compound, space group, case, theory, remark, result
β-phase ZrF4(-111), -, "reaction Zr* + 4 F* + 2 HCl(g) → Zr vacancy + ZrF2Cl2(g) + 2 HF(g) at a top Zr atom (originally bonded to 6 F), 1.80 nm² cell", HSE06-D3(BJ)//r2SCAN+rVV10, r2SCAN+rVV10 missed its lab check on which materials etch, energy change of the overall reaction per etched atom 2.71 eV
adsorbed SiCl on Sc–Si-terminated ScSi(010) (lattice constants ordered c < a < b), -, -, rev-vdW-DF2, this method missed its lab check; a bond is so stretched that an adsorbate may be little more than its pieces, "formation energy referenced to gas-phase SiH4, HCl and H2 -2.02 eV"
W5Si3, #140, complex of one Si atom on an W site and one W vacancy, DFT-r2SCAN, not checked against measurements, binding energy of the complex for W vacancy and Si on W's site (> 0 is attractive) -0.44 eV
amorphous phase of In-Ga-Zn-O with 2:1:2 cation stoichiometry, -, "Ga atom (neighbours O at 1.84, 1.85, 1.88 and 1.90 Å; nearest metal Zn at 2.89 Å; 3.3 Å from the defect) at an O vacancy (charge +2; the missing O was bonded to 2 In, 1 Ga and 1 Zn; nearest metals Zn at 1.9 Å, Ga at 2.0 Å, In at 2.4 Å, In at 2.6 Å and Ga at 3.3 Å)", HSE06 ΔSCF on r2SCAN geometries, "not checked against measurements; a learned potential made the glass; without the cell's charged background, about 0.2 eV higher per unit of positive charge", ΔEB(Ga 2p) with respect to the pristine-film Ga average 0.39 eV
clean a-HfO2, -, "ligand transfer O* + SOCl2 → O-SOCl* + Cl*, which hands Cl to a top Hf atom (originally bonded to 5 O), 1.19 nm² cell", HSE06-D3(BJ)//r2SCAN+rVV10, not checked against measurements; one patch of a glass that a learned potential made, "adsorption energy of the reactant in the initial state, negative when bound -1.06 eV; reaction energy from the separated reactants to the product -3.81 eV"
pristine Ru(0001), -, "surface Ru atom (bonded to 9 Ru, and to N of the adsorbate; 0.1 Å above the adsorbate-free surface's top heavy atom) beside reacted SiMe3(NHSiMe3) (split into C5H16NSi2 (on Ru) and CH3 (on Ru)), coverage 0.99 per nm²", r2SCAN+rVV10, other products may be lower, length of the shortest ruthenium–ruthenium bond 2.60 angstrom; upper end of the Ru–Ru bond-length range 2.80 angstrom; surface–adsorbate Ru–N bond length 2.24 angstrom
Cu, #225, "cleavage fracture on a (111) plane decorated with Cr_Cu substitutional defects, 4.52 Cr per nm² or 1 per 4 primitive cells of the plane, neutral cell, cut between atomic planes 2.06 Å apart, with Cr on the relaxed surface after cleaving", DFT-r2SCAN, -, partial charge on chromium from Bader analysis 0.66 e; closest Cr-Cu contact 2.54 angstrom; height of chromium relative to the outermost substrate atom 0.26 angstrom; magnetic moment on the Cr atom 3.46 Bohr magnetons
gaseous SnF4(NHMe2)⁻, -, "doublet, anion of: (dimethylamine)tetrafluorotin", ωB97X-D3(BJ), -, minimum center–ligand bond length r(Sn–F) 2.019 angstrom; longest centre–ligand distance r_max(Sn–F) 2.040 angstrom; distance between the tin and nitrogen atoms 2.302 angstrom; smallest ∠(F–Sn–F) 88 °; largest F–Sn–F bond angle 163 °; min ∠F-Sn-N 77 °
O vacancy in the interfacial region of orthorhombic Hf0.5Zr0.5O2(100) on amorphous SiO2, -, "2.1 Å into the amorphous SiO2 from interface 2, at a site bonded to 2 Si", TASK, one site in one model; not converged with the cell's size; the same calculation in HSE06 missed its lab check, ε(+2/0) above the valence band of orthorhombic-phase Hf0.5Zr0.5O2 0.92 eV
wurtzite CoO(0001) with 5.7 bridging OH per nm² (a model of cobalt's native oxide) versus amorphous SiO2 with 4.1 OH per nm², -, "initial uptake of tetrakis(ethylmethylamido)hafnium with no inhibitor, precursor at 10 Pa", transition-state theory on optB88-vdW//r2SCAN+rVV10 (no better than guessing on published processes), "r2SCAN+rVV10 missed its lab check on sticking probabilities; first steps on ideal surfaces, not a film's selectivity; one patch of a glass that a learned potential made; the slab has a lower form; this approach missed its lab check on selectivity; this method nearly closes the oxide's gap; uptake on SiO2 may be too high", "lg of the uptake rate on surface-oxidised Co relative to that on SiO2, at 150 °C 0.0; lg of the uptake rate on surface-oxidised Co relative to that on SiO2, at 250 °C 0.0; lg of the uptake rate on surface-oxidised Co relative to that on SiO2, at 350 °C 0.0"
isolated neutral N–Sr atom pair, -, "lowest electronic state found, head-on collision, by centre-of-mass energy", scalar-relativistic MP2, not checked against measurements, apsis of the collision at 3000 eV 0.2634 angstrom
"SiOCH model surface of methylated a-SiO2 (2.8 Si-CH3/nm², 1.4 OH/nm²)", -, "reaction O-H* + Ru(EtCp)2 → O-Ru(EtCp)* + EtCpH (Ru(EtCp)2 = bis(ethylcyclopentadienyl)ruthenium) at a full inhibitor layer of butyl(dimethylamino)dimethylsilane (bound by SiMe2(nBu)(NMe2) + H* → SiC6H15* + C2H7N; 0.7 per nm²), 1.45 nm² cell", ωB97M-V//r2SCAN+rVV10, not checked against measurements; one patch of a glass that a learned potential made; the slab may have a lower form, "transition-state energy relative to the separated reactants 2.20 eV; transition-state energy relative to the adsorbed state 2.99 eV; increase in TS energy caused by the inhibitor, relative to the uninhibited surface, each at its best site 0.76 eV; ΔE, separated reactants → adsorbed products 1.27 eV; ΔE_rxn (separated reactants → separated products) 2.80 eV"
amorphous In-Ga-Zn oxide (In:Ga:Zn = 4:2:3), -, "Zn atom (bonded to 4 O; 2.47 Å from the defect) at interstitial H (charge -1; as a hydroxyl; nearest metals Ga at 2.3 Å, Zn at 2.5 Å, Zn at 2.5 Å, Zn at 2.5 Å and Ga at 2.6 Å)", HSE06 on r2SCAN geometries, "such values missed their lab check; a learned potential made the glass; it may ionize in a larger cell; metals trap two of the electrons, and in HSE06 such forms are almost never as stable as charge +1", nuclear quadrupole coupling constant C_Q of ⁶⁷Zn -16.6 MHz
clean MgO(100) surface, -, surface Mg atom (bonded to 5 O; level with the surface's top heavy atom; one of 16 alike), r2SCAN on r2SCAN+rVV10 geometries, -, "ground-state Bader charge of Mg 1.68 e; net Bader charge of the core-ionized magnesium atom, core-hole charge included 2.25 e"
GeO2, #136, "slip on (001) with slip vector [110], between atomic planes 1.44 Å apart", HSE06 on r2SCAN geometries, "not checked against measurements; a relaxation didn't converge; the crystal came apart on this path, so it's no barrier to slip", "unstable stacking energy, atoms relaxed only perpendicular to the fault plane 5376 mJ/m²"
"interstitial O impurity at the (1 -4 0)/(-10 -2 7) asymmetric Σ51 boundary, 48.9°, in bcc Mo", -, "site ranked 76 of 121 from the most stable by a learned potential, 0.81 solute atoms per nm²", DFT-r2SCAN, the solute changed the boundary's structure, "min. O-Mo interatomic distance, d_min 2.01 angstrom; Bader charge of the O solute -1.25 e; volume of the Voronoi polyhedron around the O solute 11.9 Å3"
amorphous phase of In-Ga-Zn-O with 2:2:1 cation stoichiometry, -, "O atom (bonded to 2 In and 2 Ga at 1.80 to 2.29 Å), defect-free, quenched sample 4", HSE06 on r2SCAN geometries, such values missed their lab check; a learned potential made the glass, electric quadrupole coupling constant C_Q of the O-17 nucleus -3.82 MHz
[Mg(HO2)(OH)(H2O)3] in water, -, "trigonal bipyramidal, singlet, ligand bound by 1 O, protonated at O; ligand, in any protonation state: peroxide", ωB97M-V/SMD//B3LYP-D4 with no outer waters, -, Mg–O(ligand) Wiberg bond index 0.14; Mg-OH bond order (Wiberg) 0.16; smallest Mg–O(water) Wiberg bond index (WBI) 0.08; largest Mg–O(water) Wiberg bond index 0.10
"Co(0001), with a full layer of H in fcc hollows", -, "band of the up-and-down vibration of H bonded to three Co (mixed with the in-plane vibration of H bonded to three Co; 16 modes per cell), 0.8 nm² cell", r2SCAN+rVV10, not checked against measurements, IR intensity per cell from the dynamic dipole normal to the surface 6.1 km/mol
the gas-phase insertion MoO2Cl2 + SiCl2 → MoO2(SiCl3)Cl, -, -, PBE0-D3(BJ)//ωB97X-D3(BJ), "the same calculation in ωB97M-V missed its lab check on transition metals' reaction enthalpies; a species has a lower, rearranged form", reaction enthalpy ΔHr (298 K) -128.2 kJ mol⁻¹
Ni2Al3, P-3m1, interstitial Ni, r2SCAN + dilute-defect thermodynamics, not checked against measurements, effective defect formation energy in the stoichiometric compound at low temperature 0.61 eV
Mg-doped α-PbO2-type TiO2 (1 Mg_Ti + 1 V_O per 8 f.u.), -, "lowest arrangement found, stress-free", DFT (LDA), the same calculation in r2SCAN+rVV10 missed its lab check; these methods wrongly put other TiO2 phases below rutile; the α-PbO2-type cell's phonons weren't tested, total energy referenced to the rutile polymorph 3.3 meV per formula unit
"amorphous Si3N4 film surface with NH2 and NH site densities of 4.3 and 4.3 nm⁻², respectively", -, "reaction N-H* + Si3H8 → N-SiH2(SiH3)* + SiH4, 1.16 nm² cell", optB88-vdW//r2SCAN+rVV10, r2SCAN+rVV10 missed its lab check on barriers; its edge-sharing tetrahedra may be unusually reactive; one patch of a glass that a learned potential made; other bonds change too; the saddle may be that of another motion; the slab has a lower form, transition-state energy relative to the adsorbed state 1.22 eV; transition-state energy relative to the separated reactants 0.51 eV
loss of Br⁻ from SbCl2Br on gas-phase electron attachment to leave neutral SbCl2, -, -, B2GP-PLYP-D3(BJ)//ωB97X-D3(BJ), not checked against measurements, reaction threshold energy from thermochemistry at 0 K -0.44 eV
Cr-substituted polar orthorhombic ZrO2 with Cr on 12.5% of cation sites and 3.12% of the O sites vacant to compensate it, -, "stress-free, one quasi-random Zr28Cr4O62 cell, lowest unconstrained path found for polarization reversal in 32 formula units", r2SCAN+rVV10, the saddle is unconfirmed, transition-state volume per cation 33.61 Å3; calculated E_gap (at the transition state) 1.71 eV
Al(CH3)BrCl adsorbed on Al/Sc-terminated Al3Sc(111), -, -, rev-vdW-DF2, "this method missed its lab check; some starts fell apart, so it may be short-lived", "adsorption energy, with more negative values meaning stronger binding -1.86 eV; formation energy w.r.t. Al(s) + HBr(g) + CH4(g) + HCl(g) + H2(g) -3.38 eV"
Cu2O, #224, "Mg_Cu, charge +1, atom: Cu with 2 O at 2.03 to 2.04 Å and 4 Cu at 2.32 to 2.62 Å, 2.8 Å from the defect", PBEsol ΔSCF on r2SCAN geometries, "such values missed their lab check, which had only other elements", change in copper 2p binding energy from its perfect-crystal value 0.42 eV
amorphous In-Ga mixed oxide with a molar In-to-Ga ratio of 1:2, -, "O atom (bonded to 2 In and 1 Ga; 3.49 Å from the defect) at an O vacancy holding one H (charge +1; as H on metal; the missing O was bonded to 1 In and 2 Ga; nearest metals Ga at 1.9 Å, Ga at 2.0 Å, In at 2.3 Å, In at 3.3 Å and Ga at 3.5 Å)", DFT-r2SCAN, "not checked against measurements; a learned potential made the glass; without the cell's charged background, about 0.2 eV higher per unit of positive charge; with the core hole its sign may differ", initial-state contribution to the O 1s binding energy shift from the average over O atoms in the defect-free film -0.66 eV; initial-state chemical shift of the O 1s XPS binding energy from the same atom's defect-free value 0.16 eV
"ZrO2 + 18.8 at.% Ce (cation basis), orthorhombic Pbca, antipolar", -, "stress-free, one quasi-random Zr26Ce6O64 cell", DFT (LDA), not checked against measurements, calculated E_gap (counting any defect levels) 2.12 eV
HfZrO4, Pc, "Ga on Hf's site, polar orthorhombic phase, Hf and Zr in alternate (001) planes, charge 0, spin 1/2, about C1 symmetry, nucleus: O with 1 Ga at 2.03 Å, 1 Hf at 2.36 Å and 1 Zr at 2.36 Å, with the most spin", DFT-HSE06, "a lower, rearranged state exists", isotropic hyperfine parameter a for ¹⁷O -50.5 MHz; anisotropic ¹⁷O hyperfine coupling constant b (A∥ = a + 2b) -124 MHz; ¹⁷O quadrupole coupling constant -13.2 MHz; asymmetry parameter η 0.33; N↑ − N↓ in the atom's Voronoi cell 0.831 electrons; s-orbital spin population in the atom's PAW sphere 0.012 electrons
polar orthorhombic (Pca21) Hf0.5Zr0.5O2 with Be on 6.25% of the cation sites and compensating vacancies on 3.12% of the O sites, -, "stress-free, one quasi-random Hf15Zr15Be2O62 cell", r2SCAN+rVV10, -, volume per cation site 33.52 Å3; mean displacement of the anions along the polar axis from the cubic fluorite positions 0.196 angstrom
amorphous phase of In-Ga-Zn-O with 1:2:1 cation stoichiometry, -, "Ga atom (neighbours O at 1.81, 1.85 and 1.97 Å; nearest metal Ga at 2.87 Å; 1.75 Å from the defect) with the most spin in its sphere at an O vacancy (charge +1; the missing O was bonded to 1 In and 2 Ga; nearest metals Ga at 1.7 Å, In at 2.0 Å, Ga at 2.4 Å, Zn at 2.7 Å and Ga at 3.6 Å)", HSE06 on r2SCAN geometries, not checked against measurements; a learned potential made the glass; this method's Ga and In couplings were 30 to 70% too small in two measured radicals; the isotropic part lacks core polarization; this form is never the stable one in HSE06, isotropic hyperfine coupling a_iso of gallium-69 1525 MHz; ⁶⁹Ga principal hyperfine coupling (smallest in magnitude) 1462 MHz; intermediate-magnitude ⁶⁹Ga A-tensor principal component 1465 MHz; ⁶⁹Ga hyperfine coupling Azz (largest-magnitude principal value) 1649 MHz